Computed values

ferroelectric o-phase (Pca21) Hf₀.₅Zr₀.₅O₂ (001) layer between two grounded O-terminated IrO₂ (100) contacts, 8 cation planes thick, ordered alloy, rutile IrO2 strained to fit the film, abrupt single-domain model, polarization counted from cubic fluorite, with 1/2 O removed for each outermost cation at its top interface, polarized toward the top interface; TASK on r2SCAN+rVV10 geometries (remark: the same calculation in HSE06 missed its lab check; an electrode reconstructed; the film became distorted at an interface); electron barrier height for polarization directed away from the interface 4.24 eV; Φn (P pointing toward the interface) 2.21 eV; hole barrier height for polarization directed away from the interface 1.09 eV; EF − EV at the interface that the polarisation points towards 3.12 eV
WZ AlN(0001) between (0001)-oriented ruthenium plates with no voltage across them, 8 cation planes thick, hcp Ru strained to fit the film, abrupt single-domain model, with 1/3 N added for each outermost cation at its top interface, polarized away from the top interface; TASK on r2SCAN+rVV10 geometries (remark: the same calculation in HSE06 missed its lab check); electron barrier height for polarization directed away from the interface 3.30 eV; Φn (P pointing toward the interface) 4.03 eV; hole barrier height for polarization directed away from the interface 2.73 eV; EF − EV at the interface that the polarisation points towards 2.00 eV